Computed values

DFT (r2SCAN) predicts that Sc17SnSe18S18 in P-1 has a mass density of 4.09 g/cm3, an energy relative to the most stable decomposition products of 84 meV per atom and a cohesive energy of the solid of 4.77 eV atom⁻¹. DFT (r2SCAN) gives the (0001) surface of Ca4ThGe3 in P-31m an ionisation energy of 2.5 eV. the study of a defect (r²SCAN, against HSE06's band edges, with one trapped carrier's self-interaction removed) gives Mg-site Li (LiMg) in tetragonal ordered Mg$_{0.5}$Zn$_{0.5}$Te in I$\bar{4}$2d a defect formation energy at mid-gap under the most favorable growth conditions of -0.09 eV. r²SCAN+rVV10 gives orthorhombic KNaTe in Pnma a heat of formation of -1.2 eV atom⁻¹. DFT (r2SCAN) gives the (01$\bar{1}$2) surface plane of trigonal Y$_2$ZrN$_3$ in P$\bar{3}$m1 a workfunction of 1.7 eV. DFT (r2SCAN) gives the (0 0 1) surface plane of orthorhombic CsPt$_3$O$_6$ in Cmcm (remark: may be polar) a specific surface energy of 0.5 J m⁻². hybrid DFT (HSE06) predicts that orthorhombic KLi$_2$P in Pmmn has a theoretical energy gap of 1.7 eV. r²SCAN+rVV10 gives ZnB2O4 in I-4 a net spin moment of 0.0 μ_B/atom. DD-r²SCANH with spin-orbit coupling predicts that rhombohedral RbLuO$_2$ in R$\bar{3}$m has an E$_g$^dir − E$_g$ (DD-r2SCANH) of 0.22 eV. DFT (r2SCAN) predicts that the (0 1 1) surface plane of orthorhombic K$_6$Sn$_2$SiS$_9$ in Pnma (remark: perhaps lowered by a distortion) has a specific surface energy of 0.2 J m⁻². r²SCAN+rVV10 gives Si7Se4S10 in Ibam a net spin moment of 0.0 μ_B/atom. DFT (r2SCAN) gives orthorhombic Fe$_2$PN$_3$ in Cmc2$_1$ an average volume per atom of 10 Å3/atom. hybrid DFT (HSE06) predicts that GaGeSi4Se in P-3m1 has a theoretical direct gap E$_g$^dir of 1.64 eV. As measured, HfO2 (monoclinic, P21/c) has a formation enthalpy of -1113 kJ/mol (298 K). DFT (r2SCAN) gives polar orthorhombic hafnium(IV) oxide in Pca2$_1$ a heat of formation of -3.8 eV atom⁻¹. DFT (PBEsol) gives C14 W$_2$Co$_3$Si a mass density of 13.49 g/cm3, an energy relative to the most stable decomposition products of 13 meV per atom and a D(E$_F$) of 1.19 per eV per atom. DFT (r2SCAN) gives cubic Sc$_2$CuIn in Fm$\bar{3}$m a heat of formation of -0.4 eV atom⁻¹. DFT (r2SCAN) predicts that hexagonal MgTaN$_2$ in P6$_3$/mmc has an average volume per atom of 11 Å3/atom. r²SCAN+rVV10 predicts that the (10-1) surface of Cs4ZnSe4 in P21/m has a specific surface energy of 0.2 J m⁻². DFT (r2SCAN) predicts that Pd2Cu10AgAu11 in P4/mmm has a mass density of 14.60 g/cm3, an energy relative to the most stable decomposition products of 20 meV per atom, a cohesive energy of the solid of 3.72 eV atom⁻¹ and a D(E$_F$) of 0.28 per eV per atom. r²SCAN+rVV10 predicts that RbKTi4W10Bi2 in P4/nmm (remark: the magnetic order is undecided) has a net spin moment of 0.1 μ_B/atom. DFT (r2SCAN) gives rhombohedral WMo$_2$C$_2$O$_2$ in R$\bar{3}$m a modulus of elasticity in shear of 65 GPa and a Young's modulus E of 166 GPa. the RPA on parting layers (on PBEsol's orbitals, with vdW-DF-cx's spacing and relaxation) predicts that monoclinic PtTeO$_3$ in P2$_1$/m has a RPA exfoliation energy of 44.8 meV/Å². hybrid DFT (HSE06) predicts that Mg4InGa7Te16 in P1 has a theoretical direct gap E$_g$^dir of 1.31 eV and a theoretical energy gap including spin-orbit interaction of 1.10 eV. DFT (r2SCAN) gives the (130) surface of Sc4HfSiO4(AsO4)4 in I41/a an ionisation energy of 7.9 eV. r²SCAN+U gives triclinic Ni$_2$TiSi$_2$O$_8$ in P$\bar{1}$ an average volume per atom of 11 Å3/atom. hybrid DFT (HSE06) predicts that orthorhombic Lu$_2$TiO$_5$ in Pnma has a heat of formation of -3.5 eV atom⁻¹. DFT (r2SCAN) gives triclinic Mn$_4$NiBi$_4$ in P$\bar{1}$ a modulus of elasticity in shear of 12 GPa and a Young's modulus E of 33 GPa. DFT (r2SCAN) predicts that the (1 0 0) surface plane of tetragonal Cs$_4$TeO$_5$ in I4 (remark: perhaps lowered by a distortion) has a specific surface energy of 0.3 J m⁻². DFT (r2SCAN) predicts that Li3AlHfO5 in Cm has an energy relative to the most stable decomposition products of 45 meV per atom. a learned potential, on slabs that it relaxed and DFT didn't predicts that tetragonal InSn$_3$ in I$\bar{4}$2d (face: (0 0 1)) has an average surface energy of the equilibrium crystal shape from slabs relaxed with a machine-learned potential rather than DFT of 0.58 J m⁻², a fractional contribution of the dominant facet family to the Wulff surface area, using MLFF-relaxed rather than DFT-relaxed slabs of 14 %, a Wulff shape flatness (MLIP-relaxed slabs, no DFT relaxation) of 1.05, an elongation of the Wulff polyhedron based on surface slabs relaxed by a machine-learned force field instead of DFT of 1, an equilibrium morphology sphericity (slabs optimised by ML potential, not by DFT) of 0.97 and an area fraction of {001} facets in the Wulff shape (MLIP-relaxed slabs, no DFT relaxation) of 12 %. r²SCAN+rVV10 gives orthorhombic RaCO$_3$ (radium carbonate) in Pnma an average volume per atom of 16 Å3/atom. DFT (r2SCAN) gives the (1 1 0) surface plane of cubic Th$_3$Ni$_3$Sb$_4$ in I$\bar{4}$3d (different surface termination, without spin polarization) (remark: may be polar) a specific surface energy of 1.5 J m⁻².